First-principles data

According to harmonic transition-state theory on r2SCAN+rVV10//rev-vdW-DF2, the reaction MoCl4* + H* → MoCl3* + HCl* on Mo(110) precovered with 5.3 H per nm² (1.12 nm² cell) (remark: the same calculation in rev-vdW-DF2 missed its lab check on clean surfaces' barriers; it may split as it lands; no saddle, and the path may rise further; may be too fast, as any rise to the separated fragments isn't counted) has a 200 °C forward rate constant per site at unit coverages, log10(k/s⁻¹) of -13.4, a 300 °C forward rate constant per site at unit coverages, log10(k/s⁻¹) of -8.4 and a 400 °C forward rate constant per site at unit coverages, log10(k/s⁻¹) of -4.9. According to harmonic transition-state theory on r2SCAN+rVV10//rev-vdW-DF2, the reaction Ru(CH3)Cp(CO)2* → Ru(CH2)Cp(CO)2* + H* on Ru(0001) (remark: the same calculation in rev-vdW-DF2 missed its lab check on barriers; it probably has a faster way to split) has a log10 k_fwd (s⁻¹) at 200 °C of 11.1, a log10 k_fwd (s⁻¹) at 300 °C of 11.4, a log10 k_fwd (s⁻¹) at 400 °C of 11.6, a lg(k_rev/s⁻¹) at 300 °C, site-normalised, unit coverages of 3.8 and a common logarithm of the reaction probability per molecule striking the surface from the gas at 300 °C of 0.0. According to harmonic transition-state theory on r2SCAN+rVV10//rev-vdW-DF2, the reaction Rh(EtCp)* + H* → Rh* + EtCpH* on Rh(211) (EtCpH: 1-ethylcyclopentadiene) (remark: the same calculation in rev-vdW-DF2 missed its lab check on barriers; the saddle is only one stage's, and another may be higher; DFT didn't follow the whole path; the saddle is mainly another motion than the bond's breaking; the slab's lower magnetic state isn't used) has a 200 °C forward rate constant per site at unit coverages, log10(k/s⁻¹) of -1.5, a 300 °C forward rate constant per site at unit coverages, log10(k/s⁻¹) of 0.8, a 400 °C forward rate constant per site at unit coverages, log10(k/s⁻¹) of 2.5 and a lg(k_rev/s⁻¹) at 300 °C, site-normalised, unit coverages of 6.6.